Calculated properties

With HSE06 ΔSCF on r2SCAN+rVV10 geometries, we obtain for a C atom (bonded to H and 2 C, and to Hf of the surface) of intact adsorbed MgCp2 on F-terminated m-HfO2(-111) (18.3 F nm⁻²) (coverage 0.76 per nm²) (remark: its lab check passed, but had no case like this; the surface is metastable, as it has a lower form; partly dissociated, with a bond stretched by over 18%; a bond of the surface opens) a core-level C 1s binding energy (from the vacuum level of the adsorbate-free surface, calibrated to one measured line) of 291.36 eV. With ωB97X-D3(BJ), we obtain for the product complex of the gas-phase abstraction NbH3Cp2 + Cl → NbH2Cp2 + HCl (doublet) a Nb-H distance (bond that the reaction breaks) of 2.71 Å, a Nb-H Mayer bond order (bond that the reaction breaks) of 0.07, a Cl-H distance (bond that the reaction forms) of 1.33 Å and a Cl-H Mayer bond order (bond that the reaction forms) of 0.84. Calculations on an O atom (bonded to 2 Ga and 1 Zn; 2.70 Å from the defect) at an O vacancy with one H 2.9 Å away (charge -1; as H on metal; the missing O was bonded to 3 Ga; the metals nearest to the vacant site are Ga at 1.5 Å, Ga at 1.6 Å, Ga at 2.1 Å, Ga at 3.1 Å and Ga at 3.5 Å) in amorphous Ga-Zn oxide (Ga:Zn = 5:1) with DFT-r2SCAN (remark: not checked against measurements; a learned potential made the glass; metals trap two of the electrons; without the cell's charged background, about 0.2 eV higher per unit of positive charge; with the core hole its sign may differ) yield an initial-state O 1s binding-energy shift (relative to its element's mean in the defect-free film) of -0.45 eV and an initial-state O 1s binding-energy shift (relative to the same atom without the defect) of -0.49 eV. Calculations on an In atom (bonded to 5 O and 1 H; to 6 O without the defect; 2.23 Å from the defect) at an O vacancy with one H 2.1 Å away (charge -1; as H on metal; the missing O was bonded to 1 In and 2 Ga; the metals nearest to the vacant site are Ga at 1.6 Å, Ga at 1.6 Å, In at 2.3 Å, Ga at 3.5 Å and Ga at 3.8 Å) in a-InGaZnO (In:Ga:Zn = 2:3:1) with LAK on r2SCAN geometries (remark: such values missed their lab check, which had only other elements; a learned potential made the glass; metals trap two of the electrons, and in HSE06 such forms are almost never as stable as charge +1) yield a quadrupole coupling C_Q of ¹¹⁵In of 151 MHz. With DFT-HSE06, we obtain for an O vacancy near the interface of SiO2 on polar 4H-SiC surfaces (1.7 Å into the amorphous SiO2 from interface 2, the C face, (000-1), of 4H-SiC against SiO2, at a site bonded to 2 Si) (remark: one site in one model; involves a charge that breaks a bond of the interface's own; this method missed its lab check) a transition level above valence band of 4H-SiC (0/-1) of 2.48 eV and a transition level below conduction band of 4H-SiC (0/-1) of 0.66 eV. Calculations on aluminium antimonide in F-43m, #216 (in tension along [111], other stresses relaxed) with DFT-r2SCAN yield a volume change (at 15% tensile strain) of 10.9 %, a volume change (at 17.5% tensile strain) of 13.2 % and a volume change (at 20% tensile strain) of 15.7 %. Calculations on the elementary step CH3CH2C* → CH3CHC* + H* on the Al/Cu-terminated θ-CuAl2(101) surface with harmonic transition-state theory on optB88-vdW//rev-vdW-DF2 (remark: the same calculation in rev-vdW-DF2 missed its lab check on barriers) yield a log10 of the forward rate constant in s⁻¹ (200 °C) of 3.0, a log10 of the forward rate constant in s⁻¹ (300 °C) of 4.7, a log10 of the forward rate constant in s⁻¹ (400 °C) of 5.9 and a log10 of the backward rate constant in s⁻¹ (300 °C, per site at unit coverages) of 3.5. Calculations on the recoil ejection of MoF6S2 from the surface of MoS2 monolayer after addition of F at an areal density of 5.7 per square nanometre (kick along the outward normal to the group MoF6S2 as a whole, which has 1 Mo-S bond to the surface and whose Mo lies 2.59 Å below the highest atom, 1.40 nm² cell at 0 K, one trajectory after a recoil of 0.5506 eV) with r2SCAN molecular dynamics yield a largest displacement in the slab (as the MoF6S2 comes clear) of 0.24 Å. With HSE06 on r2SCAN geometries, we obtain for an O atom (bonded to 2 In and 2 Ga; 3.71 Å from the defect) at interstitial H (charge -1; as H on metal; nearest metals Zn at 1.6 Å, Zn at 1.8 Å, Zn at 2.9 Å, In at 3.3 Å and Ga at 3.5 Å) in a-InGaZnO (In:Ga:Zn = 1:2:1) (remark: such values missed their lab check; a learned potential made the glass; usually not the lowest form at this charge; includes a lasting rearrangement of the glass) a quadrupole coupling C_Q of ¹⁷O of 3.10 MHz. With RPBE//rev-vdW-DF2, we obtain for the reaction Ru(CH2CHCHCH2)(PhEt)(g) + 4 CH3OH(g) → Ru(s) + 6 C2H4(g) + 4 HCHO(g) (PhEt: ethylbenzene) (remark: this method missed its lab check, putting depositions too far uphill) an electronic reaction energy of 4.26 eV, a reaction free energy with each gas at 1 bar (200 °C) of -0.35 eV, a reaction free energy with each gas at 1 bar (300 °C) of -1.16 eV and a reaction free energy with each gas at 1 bar (400 °C) of -1.97 eV. With DFT-r2SCAN, we obtain for Nb migration by the vacancy mechanism in RhAl in Pm-3m (on Al's site, paired with a vacancy of Al) (remark: not checked against measurements) a solute-vacancy binding energy (positive if they attract) of 0.21 eV. With r2SCAN + harmonic transition-state theory, we obtain for an additional O atom in a-Ru50Zr50 (mean over cells, no tunneling) (remark: not checked against measurements; a most stable site has a host atom moved to another place, and a lower one may have been missed; for H in metallic glasses such barriers are mostly above the measured ones; a learned potential made the glass; may be off by several orders of magnitude) a log10 of the diffusivity in m²/s (25 °C) of -42.4, a log10 of the diffusivity in m²/s (100 °C) of -35.2 and a log10 of the diffusivity in m²/s (400 °C) of -22.5. With r2SCAN+rVV10, we obtain for La/V co-substituted Hf0.5Zr0.5O2 (monoclinic, P21/c) with cation fractions of 9.38% and 9.38%, respectively (stress-free, one quasi-random Hf13Zr13La3V3O64 cell) (remark: not checked against measurements) a shortest edge of the pseudocubic cell of 5.140 Å, a middle edge of the pseudocubic cell of 5.193 Å and a longest edge of the pseudocubic cell of 5.379 Å. With ωB97M-V without VV10//ωB97X-D3(BJ), we obtain for gaseous SbH(tBu)2 (name: bis(tert-butyl)hydridoantimony) (remark: not checked against measurements) a mean static electronic polarizability of 21.9 Å³. With RPBE//r2SCAN+rVV10, we obtain for the reaction Cr* + F* + H(Me2amd)(g) → Cr(Me2amd)* + HF(g) (Me2amd = N,N'-dimethylacetamidinate) at a top Cr atom (originally bonded to 5 F) on CrF3(01-12) at its fivefold site (1.27 nm² cell) (remark: not checked against measurements) a reaction energy of the ligand's uptake of -0.27 eV. Calculations on the Cl⁻/WOCl4(py) DEA channel (gas phase, WOCl3(py) as the neutral fragment) (py: pyridine) with r2SCAN-D4//ωB97X-D3(BJ) (remark: not checked against measurements) yield a thermochemical threshold energy at 0 K of -0.96 eV. Calculations on a N_O-La_Zr pair in ordered Hf0.5Zr0.5O2 in Pc, #7 (polar orthorhombic phase, Hf and Zr in alternate (001) planes, charge +1, spin 1/2, on the O site with 2 Hf and 2 Zr at a mean 2.19 Å, about C1 symmetry, nucleus: N with 1 O at 1.35 Å, 1 Hf at 2.14 Å, 1 Zr at 2.17 Å and 1 La at 2.67 Å, part of the defect and with the most spin) with DFT-HSE06 yield a net p spin on the atom (in its PAW sphere) of 0.451 electrons. With DFT-r2SCAN, we obtain for an H atom (neighbours Ga at 1.58 Å (which has 3 O), Ga at 1.73 Å (5 O); nearest O at 2.46 and 2.48 Å) at an O vacancy with one H 3.4 Å away (charge 0; as H on metal; the missing O was bonded to 3 Ga; the metals nearest to the vacant site are Ga at 2.2 Å, Ga at 2.4 Å, Ga at 2.6 Å, Ga at 3.1 Å and Ga at 3.3 Å) in amorphous Ga2O3 (remark: a learned potential made the glass; this form is never the stable one in HSE06) a net s spin on the atom (in its PAW sphere) of 0.003 electrons. Calculations on a Ga atom (bonded to 5 O; 3.93 Å from the defect) at an O vacancy holding one H (charge -1; as H on metal; the missing O was bonded to 3 In and 1 Ga; nearest metals Ga at 1.8 Å, In at 2.2 Å, In at 2.4 Å, In at 2.7 Å and Ga at 2.8 Å) in non-crystalline In-Ga oxide of metal composition In:Ga = 1:2 with DFT-r2SCAN (remark: such values missed their lab check; a learned potential made the glass; metals trap two of the electrons, and in HSE06 such forms are almost never as stable as charge +1; includes a lasting rearrangement of the glass) yield a quadrupole coupling C_Q of ⁷¹Ga of -26.8 MHz and a field-gradient asymmetry η of 0.73. With DFT-HSE06, we obtain for C on Al's site next to Y on Al's site in alpha-Al2O3 in R-3c (charge 0, spin 1/2, about C1 symmetry, nucleus: Y with 7 O at 1.98 to 2.98 Å, part of the defect, 3.19 Å from the atom with the most spin) (remark: the isotropic part lacks core polarization) a principal ⁸⁹Y hyperfine value (smallest in size) of -7.70 MHz, a principal ⁸⁹Y hyperfine value (middle in size) of -7.77 MHz and a principal ⁸⁹Y hyperfine value (largest in size) of -9.77 MHz. Calculations on oxygen interstitial near the heterointerface of an amorphous HfO2 film on amorphous In3GaZn2O8 (4.3 Å into the amorphous In3GaZn2O8 from interface 2, bonded to 1 In + 2 O at charge +2, bonded to 3 In + 1 Zn at charge -2) with DFT-HSE06 (remark: one site in one model) yield a net spin moment (charge state -2) of 0.00 μB, a length of the O atom's shortest bond, to In (charge state -2) of 2.072 Å and an intrinsic atomic orbital (IAO) charge of the O atom (charge state -2) of -0.95 e. With DFT-r2SCAN, we obtain for an O atom (bonded to 4 In; to 3 In without the defect; 3.10 Å from the defect) at an O vacancy (charge 0; the missing O was bonded to 2 In and 1 Ga; nearest metals Ga at 1.6 Å, In at 2.0 Å, In at 2.3 Å, In at 3.6 Å and In at 3.7 Å) in non-crystalline In-Ga oxide of metal composition In:Ga = 1:1 (remark: such values missed their lab check; a learned potential made the glass) a quadrupole coupling C_Q of ¹⁷O of 3.56 MHz and a field-gradient asymmetry η of 0.43. Calculations on the H-transfer step from adsorbed PH2 to the Cu(111) surface, PH2* → PH* + H* with RPBE//rev-vdW-DF2 yield an activation barrier from the adsorbed reactant of 0.64 eV. With binary-encounter-Bethe (BEB) theory on G0W0 levels//ωB97X-D3(BJ), we obtain for gaseous SiCl2I2 (name: dichlorodiiodosilane) (remark: not checked against measurements) an electron energy at the peak of the ionization cross section of 60 eV.